Simulation summary

clean (001)-oriented monoclinic HfO2 surface, surface Hf atom (bonded to 4 O, and to O of the adsorbate; 0.9 Å below the adsorbate-free surface's top heavy atom) beside reacted Si(OEt)4 (split into C6H15O3Si (on Hf and O) and C2H5O (on Hf)), θ = 0.95 nm⁻² by PBEsol ΔSCF on r²SCAN+rVV10 geometries (remark: its lab check passed, but had no case like this; the surface is metastable, as it has a lower form; other products may be lower; less sure for a transition metal in a compound) → Hf 4f7/2 binding energy shift relative to the substrate peak 0.22 eV